| crystal | space group | functional | average distance from the Al site to its 7 nearest neighbors [Å] |
|---|---|---|---|
| aluminum niobate | P2_1 | GGA-PBE | 2.190 |